DFT results

Q: What does B2GP-PLYP-D3(BJ)//ωB97X-D3(BJ) give for the gas-phase dissociative ionization e⁻ + ZrH(NHMe)3 → Zr(NHMe)3⁺ + H + 2 e⁻ (remark: not checked against measurements)?
A: The thermochemical threshold energy at 0 K is 8.44 eV.

Task: estimate the B2GP-PLYP-D3(BJ)//ωB97X-D3(BJ) result for the gas-phase dissociative electron attachment e⁻ + APTES → CH3CH2OSi(CH2CH2CH2)(OCH2CH3)2⁻ (rearranged) + NH2 (parent molecule: (3-aminopropyl)triethoxysilane) (remark: not checked against measurements).
Answer: thermochemical threshold energy at 0 K 2.41 eV

Task: estimate the transition-state theory on r²SCAN+rVV10 (no better than guessing on published processes) result for the initial uptake of methoxo(methyl)bis(methylcyclopentadienyl)hafnium after the inhibitor 3-hexyne (100 Pa; a full layer wherever it stays) on bare Cu(111) as against amorphous HfO2 with 6.7 × 10¹⁴ OH/cm² (precursor partial pressure 10 Pa) (remark: this method missed its lab check on sticking probabilities; first steps on ideal surfaces, not a film's selectivity; one patch of a glass that a learned potential made; this approach missed its lab check on selectivity; uptake on Cu(111) is rough; uptake on HfO2 may be too low).
Answer: log10 of the uptake rate on Cu(111) over that on HfO2 (250 °C) -25.7 and log10 of the uptake rate on Cu(111) over that on HfO2 (350 °C) -22.0

Q: What does r²SCAN+rVV10 give for the reaction RuO2(μ-O)2* + H2 → RuHO(OH)(μ-O)2* on amorphous Si3N4 with 4.3 NH2 and 4.3 NH per nm², carrying the product of RuO4 → RuO4* (with new covalent bonds) (slab cell with a surface area of 1.16 nm²) (remark: not checked against measurements; a spin crossing wasn't calculated; its edge-sharing tetrahedra may be unusually reactive; one patch of a glass that a learned potential made; the precursor's own reaction is doubtful; the slab has a lower form)?
A: The activation barrier (from the adsorbed state) is 0.85 eV and the transition-state energy (relative to the separated reactants) is 0.76 eV.

Q: What does r²SCAN with semicore states give for a Ga atom (bonded to 4 O at 1.82 to 1.87 Å) in amorphous In-Ga oxide (In:Ga = 1:2) (defect-free, quenched sample 1) (remark: such values missed their lab check; a learned potential made the glass)?
A: The quadrupole coupling C_Q of ⁷¹Ga is 19.0 MHz.

Task: estimate the RPBE//rev-vdW-DF2 result for an adlayer of Cp on Si-terminated HfSi(210) (axes b < c < a) (lateral cell area: 1.07 nm²) (remark: not checked against measurements).
Answer: mean formation energy per adsorbate (0.9 per nm², against CH4(g) and H2(g)) 5.89 eV, mean formation energy per adsorbate (1.9 per nm², against CH4(g) and H2(g)) 6.01 eV, mean formation energy per adsorbate (2.8 per nm², against CH4(g) and H2(g)) 6.25 eV and mean formation energy per adsorbate (3.7 per nm², against CH4(g) and H2(g)) 6.51 eV

Q: What does DFT-r2SCAN give for Ni GB diffusion in fcc Al (along the Σ3(111)[1-10] STGB) (remark: this method missed its lab check)?
A: The activation energy including any defect formation (along [1-10]) is 1.67 eV, the activation energy including any defect formation (along [11-2]) is 1.67 eV, the activation energy in the easiest direction minus the bulk's is -0.08 eV and the activation energy in the easiest direction minus the bulk's, plus the segregation energy is -0.07 eV.

Q: What does ωB97X-D3(BJ) give for gaseous MoO2I⁻ (triplet, anion of: iododioxomolybdenum)?
A: The Mo-O distance (center to ligand) is 1.719 Å, the Mo-I distance is 2.706 Å, the I-Mo-O angle is 118 degrees and the O-Mo-O angle is 124 degrees.

Task: estimate the rev-vdW-DF2 result for the reaction CNH* → NH* + C* on Sc/Si-terminated ScSi(010) (axes c < a < b) (remark: the program warned about an electronic state).
Answer: C-N distance in the transition state (breaking bond) 2.35 Å, magnitude of the transition state's imaginary frequency (rigid slab) 283 cm-1, net Bader charge on the adsorbate in the transition state -2.72 e and zero-point correction to the forward barrier -0.08 eV

Task: estimate the DFT-r2SCAN result for an O atom (bonded to 3 In and 1 Ga; 3.62 Å from the defect) at interstitial H (charge -1; as H on metal; nearest metals Ga at 1.5 Å, In at 1.9 Å, In at 3.1 Å, Ga at 3.2 Å and Ga at 3.2 Å) in amorphous indium-gallium oxide (1:1 In:Ga) (remark: not checked against measurements; a learned potential made the glass; usually not the lowest form at this charge; without the cell's charged background, about 0.2 eV higher per unit of positive charge; with the core hole its sign may differ).
Answer: initial-state O 1s binding-energy shift (relative to its element's mean in the defect-free film) 0.21 eV and initial-state O 1s binding-energy shift (relative to the same atom without the defect) -0.24 eV

Q: What does DFT-r2SCAN give for the N_C–O_i center in 4H-silicon carbide (4H host, defect of charge +1 at the C site having 4 Si atoms between 1.88 and 1.90 Å away)?
A: The Bader charge of Si (mean over 2 atoms 3.1 Å from the defect's centre) is 2.75 e, the Bader charge of C (mean over 2 atoms 3.2 Å from the defect's centre) is -2.72 e, the Bader charge of C (mean over 2 atoms 3.6 Å from the defect's centre) is -2.74 e and the Bader charge of Si (one atom 3.9 Å from the defect's centre) is 2.74 e.

Task: estimate the DFT-HSE06 result for a regular near-interface C-C bond in SiO2/polar-face 4H-SiC (model 4) (1.1 Å into the 4H-SiC from interface 1, the Si face, (0001), of 4H-SiC against SiO2, total charge +1, reaction: among the atoms of C-H-C, a step that breaks C-H and forms C-C and O-H) (remark: one path at one site in one model; the products have a lower arrangement; not checked against measurements).
Answer: reaction energy (final less initial state) 0.02 eV

Q: What does ωB97M-V//ωB97X-D3(BJ) give for dissociative electron attachment to gas-phase SnF(NH2)2 yielding F⁻ and Sn(NH2)2 (remark: not checked against measurements)?
A: The thermochemical threshold energy at 0 K is -0.21 eV.

Q: What does DFT-PBEsol give for aluminum impurity at the CSL Σ3 (111)[1-10] symmetric tilt boundary in face-centred cubic copper (area per solute atom of 0.66 nm²) (remark: only its sign in r2SCAN was checked against measurements)?
A: The Rice-Wang change in the work of separation per solute atom (negative if embrittling) (solute at its most stable site on either fracture surface) is -0.18 eV.

Q: What does scalar-relativistic PBE0 give for an isolated pair of neutral C and Os atoms (lowest electronic state found, classical scattering by the repulsive part of the potential, by centre-of-mass energy) (remark: not checked against measurements)?
A: The momentum-transfer cross section (at 100 eV) is 2.54 Å², the momentum-transfer cross section (at 300 eV) is 1.59 Å², the momentum-transfer cross section (at 1000 eV) is 0.801 Å² and the momentum-transfer cross section (at 3000 eV) is 0.376 Å².

Q: What does PBEsol at r²SCAN's lattice give for the F_O–N_i center in monoclinic hafnium oxide (charge 0, at a 3-fold site of O, C1 symmetry, local vibrational mode: the only one, mainly a stretch of O-N) (remark: its lab check passed, but had no case like this)?
A: The harmonic wavenumber is 888 cm-1.

Q: What does B3LYP-D4/C-PCM with no outer waters give for the [Ni(C2H6O2)(H2O)4]2+ cation in aqueous media (octahedral, triplet, ligand bound by 2 alcohol OH, protonated at coordinated alcohol O ×2; ligand, in any protonation state: ethylene glycol)?
A: The shortest bond length from Ni to the ligand's alcohol OH is 2.091 Å, the longest bond length from Ni to the ligand's alcohol OH is 2.098 Å, the shortest bond length from Ni to water is 2.073 Å and the longest bond length from Ni to water is 2.083 Å.

Q: What does r²SCAN-D4//ωB97X-D3(BJ) give for the protolysis reaction TiF4(g) + (CH3)3CNH2(g) → Ti((CH3)3CNH)F3(g) + HF(g) (remark: the same calculation in ωB97M-V missed its lab check on transition metals' reaction enthalpies)?
A: The reaction enthalpy at 298 K is 80.5 kJ/mol.

Task: estimate the DFT-r2SCAN result for an O atom (bonded to 1 Ga and 2 Zn; 2.97 Å from the defect) at an O vacancy holding one H (charge +1; as H on metal; the missing O was bonded to 4 Zn; nearest metals Zn at 1.8 Å, Zn at 1.9 Å, Zn at 1.9 Å, Zn at 2.7 Å and Ga at 3.8 Å) in amorphous Ga-Zn oxide (Ga:Zn = 1:5) (remark: such values missed their lab check; a learned potential made the glass).
Answer: quadrupole coupling C_Q of ¹⁷O -3.66 MHz and field-gradient asymmetry η 0.55

Q: What does PBEsol on r²SCAN+rVV10 geometries give for a shorted metal-ferroelectric-metal structure of Pca2_1 Hf0.5Zr0.5O2(111) with Ru(0001) as top and bottom electrodes (6 cation planes thick, ordered alloy, hcp Ru strained to fit the film, abrupt single-domain model, polarization counted from cubic fluorite, with 1 O removed for each outermost cation at its top interface, polarized away from the top interface) (remark: not checked against measurements)?
A: The shift of the top interface's electron barrier from the stoichiometric interface's is -0.24 eV.

Task: estimate the DFT-r2SCAN result for BaTiO3 (P4mm) (tetragonal perovskite structure, in shear on (001) along [010], other stresses relaxed) (remark: in r2SCAN the structure is unstable, or nearly so, even before it's strained).
Answer: strain energy (at 1.4% shear strain) -1.3 meV/atom, strain energy (at 1.92% shear strain) -0.7 meV/atom, strain energy (at 2.4% shear strain) 0.0 meV/atom, strain energy (at 3.5% shear strain) 2.3 meV/atom, strain energy (at 7% shear strain) 16.5 meV/atom and strain energy (at 10.5% shear strain) 39.1 meV/atom

Q: What does BEEF-vdW on rescaled rev-vdW-DF2 geometries give for substitutional Br at the Mo site 3.1 Å below the Si-terminated (112) surface of tetragonal MoSi2 (Br displaced from the lattice site after relaxation) (remark: the same calculation in rev-vdW-DF2 missed its lab check on pure metals; metastable, as a structure with a displaced host atom lies over 1 eV lower)?
A: The substitution energy (Br taken from gaseous HBr minus ½ H2, Mo returned to solid Mo) is 6.48 eV.

Task: estimate the r²SCAN ΔSCF on r²SCAN+rVV10 geometries result for a C atom (bonded to 3 H and C) of intact adsorbed acetic acid on hydroxylated (-111) surface of monoclinic ZrO2 with 4.5 bridging OH groups per nm² (adsorption density 0.75 nm⁻²) (remark: not checked against measurements; at best metastable, as a reacted form is lower; a bond of the surface opens).
Answer: core-level C 1s binding-energy shift (relative to C bonded to 3 H and C in gaseous AcOH) -1.31 eV, initial-state part of the C 1s shift (relative to C bonded to 3 H and C in gaseous AcOH) -0.10 eV and final-state (screening) part of the C 1s shift (relative to C bonded to 3 H and C in gaseous AcOH) -1.21 eV

Q: What does DFT (LDA) give for wz-AlN:Zn,Zr with 25% Zn and 25% Zr as percentages of all cation sites (σ = 0, single SQS configuration, Al24Zn12Zr12N48) (remark: the same calculation in r2SCAN+rVV10 missed its lab check)?
A: The optical permittivity perpendicular to c is 6.26 and the optical permittivity along c is 6.52.